Formula & Space group & System & Functional & Result \\
\hline
Lu$_{3}$Sc$_{4}$MgIr$_{8}$ & Pmmm, No. 47 & - & DFT (r2SCAN) & V/N 17.1 Å³ per atom \\
Nd3ON2 & Immm & - & r2SCAN, from the optical spectrum & Drude plasma energy ħω_p 4.93 eV \\
CsPbSb & C2/m, No. 12 & - & DFT (r2SCAN) & E$_{form}$ -0.47 eV per atom \\
Ba(IO$_{3}$)$_{2}$·H$_{2}$O & P$\bar{1}$, No. 2 & - & an optimally tuned hybrid with spin-orbit coupling & theoretical energy gap 6.75 eV \\
ordered InSe$_{0.25}$S$_{0.75}$ & Pmn2$_{1}$, No. 31 & - & HSE06 with spin-orbit coupling where it matters, at 300 K & electron density-of-states effective mass (HSE06) 0.50 m_e \\
ordered Sn$_{1.5}$Ge$_{0.5}$O$_{3}$ & R3, No. 146 & - & DFT (r2SCAN) & bulk modulus B$_{0}$ 33 GPa \\
Ag$_{2}$MgTe$_{2}$ & R$\bar{3}$m, No. 166 & (01$\bar{1}$5)-oriented surface & r2SCAN+rVV10 & surface energy 0.48 J m⁻² \\
PbSc$_{2}$O$_{4}$ & Pnma, No. 62 & - & r2SCANh, of the electrons alone, at long wavelengths & birefringence Δn 0.112; optical index n 2.301 \\
Cs₂PdI₂Cl₄ & I4/mmm & - & r2SCAN's bands fitted to HSE06's (with spin-orbit coupling) & band gap used in the calculation (HSE06 with spin-orbit coupling) 1.30 eV \\
HgNiO$_{2}$ & R$\bar{3}$m, No. 166 & temperature: 300 & Boltzmann equation in r2SCAN+U & mode-averaged phonon linewidth normalized by frequency at 300 K in r2SCAN with a Hubbard U correction 1.4 %; κ$_{C}$/(κ$_{P}$ + κ$_{C}$) at T = 300 K (r2SCAN+U phonon BTE) 1.00 % \\
Pb7Mn2Si6O21 & R3c & - & DFT (r2SCAN) & mass density 6.59 g/cm^3; energy above the convex hull of competing phases 12 meV/atom; cohesive energy 5.42 eV per atom \\
Zr$_{3}$C$_{2}$Te & P6$_{3}$/mmc, No. 194 & spin-orbit: if heavy & the Boltzmann equation for a metal (r2SCAN, scaled by Ziman's formula, with PBEsol's spin-orbit correction) & ρ$_{ph}$(77 K) from Ziman's formula (r2SCAN, with any SOC correction) 2.03 μΩ cm \\